Task: estimate the DFT (r2SCAN) result for a (010)-oriented surface of monoclinic B2O3 (space group #9).
Answer: specific surface energy 0.8 J/m^2
As measured, B2O3 (phase not stated) has a mean surface energy of 0.096 J/m² (solid).

Task: estimate the DFT (r2SCAN) result for a (22-1)-oriented surface of monoclinic La4Fe6O15 (space group #8) (remark: perhaps lowered by a distortion).
Answer: specific surface energy 1.1 J/m^2

Q: What does DFT (r2SCAN) give for a (0001)-oriented surface of trigonal Ni2Pd2Au (space group #164)?
A: The specific surface energy is 1.3 J/m^2.

Task: estimate the r2SCAN+U result for a (101)-oriented surface of orthorhombic Li3Mg2Ni2RuO8 (space group #35) (remark: may be polar).
Answer: specific surface energy 1.2 J/m^2

Task: estimate the DFT (r2SCAN) result for a (1-31)-oriented surface of triclinic Ti2ON2 (space group #1).
Answer: specific surface energy 1.2 J/m^2

Q: What does DFT (r2SCAN) give for a (100)-oriented surface of orthorhombic Y6Rh5Cu (space group #65)?
A: The specific surface energy is 1.3 J/m^2.

Task: estimate the DFT (r2SCAN) result for a (010)-oriented surface of monoclinic Ti5TaC5 (space group #12).
Answer: specific surface energy 1.8 J/m^2

Task: estimate the DFT (r2SCAN) result for a (30-31)-oriented surface of hexagonal LaCoNiIr3 (space group #187).
Answer: specific surface energy 2.1 J/m^2

Q: What does r2SCAN+U give for a (010)-oriented surface of Ag2NiCrF7 weberite?
A: The specific surface energy is 0.7 J/m^2.

Q: What does DFT (r2SCAN) give for a (011)-oriented surface of monoclinic Cs3BaInSn3 (space group #15)?
A: The specific surface energy is 0.2 J/m^2.

Q: What does DFT (r2SCAN) give for a (101)-oriented surface of tetragonal Mn2Ru2Al (space group #139)?
A: The specific surface energy is 2.5 J/m^2.

Task: estimate the r2SCAN+rVV10 result for a (100)-oriented surface of tetragonal Sr8CoBi3N3 (space group #123).
Answer: specific surface energy 0.8 J/m^2

Q: What does DFT (r2SCAN) give for a (110)-oriented surface of tetragonal La6CoIn2 (space group #139) (spin-unpolarized)?
A: The specific surface energy is 0.6 J/m^2.

Q: What does DFT (r2SCAN) give for the (311) surface of rock-salt VH (space group Fm-3m)?
A: The specific surface energy is 2.0 J/m^2.

Q: What does r2SCAN+rVV10 give for a (100)-oriented surface of orthorhombic InSn2Sb (space group #59)?
A: The specific surface energy is 0.7 J/m^2.

Q: What does DFT (r2SCAN) give for the (100) surface of YVO4 (space group I41/amd)?
A: The specific surface energy is 0.6 J/m^2.